Calculated properties

According to HSE06, near-interfacial V_O defect with one H atom added, a-La2O3 on a-SiO2 (2.4 Å into the amorphous La2O3 from interface 1) (remark: one site in one model; a lower electronic state wasn't relaxed; a broken-symmetry spin state; includes a wider rearrangement of the stack; not checked against measurements) has an E_bind of H (isolated-atom reference, positive = stable against loss of the atom), EF at the amorphous La2O3 CBM of 3.22 eV.
At the harmonic transition-state theory on RPBE//rev-vdW-DF2 level, the reaction SiCH3* → CH3* + Si* on Ni/Si-terminated NiSi(010) (axes b < a < c) shows a log10 of the forward rate constant in s⁻¹ at 200 °C of 0.6, a log10 of the forward rate constant in s⁻¹ at 300 °C of 2.6, a log10 of the forward rate constant in s⁻¹ at 400 °C of 4.0 and a 300 °C reverse rate constant per site at unit coverages, log10(k/s⁻¹) of 4.8.
At the HSE06 level, vacancy-compensated Tm-doped ZrO2 (monoclinic, P21/c) with 6.25% Tm on cation sites and 1.56% vacancies on O sites (stress-free, one quasi-random Zr30Tm2O63 cell) (remark: not checked against measurements) shows a minimum pseudocubic lattice parameter of 5.167 Å, an intermediate pseudocubic lattice constant of 5.212 Å and a longest pseudocubic lattice constant of 5.333 Å.
According to r2SCAN+rVV10, single Sr atom on suspended single-layer 1T-PtS2 with one V_S in the top face (where it lands from above) has a QTAIM charge of Sr of 1.56 e, a Sr magnetic moment (Hirshfeld) of 0.09 μB, a total spin magnetic moment of 2 μB and a closest Sr–Pt distance of 3.03 Å.